Simulation summary

r2SCAN predicts that Li<sub>2</sub>BaSbP (I4mm, No. 107) has a formation energy of -0.9 eV per atom.
LDA gives ordered Hg<sub>0.25</sub>Zn<sub>0.75</sub>S<sub>0.25</sub>Te<sub>0.75</sub> (R3m, No. 160) (remark: doubtful: it includes the strain energy of another functional's geometry) a formation energy of -0.4 eV per atom.
r2SCAN gives ordered CaHg<sub>0.5</sub>Zn<sub>0.5</sub>Te<sub>2</sub> (R3m, No. 160) a formation energy of -0.9 eV per atom.
r2SCAN gives Ba2SiSe4 (P21/m) a formation energy of -1.7 eV per atom.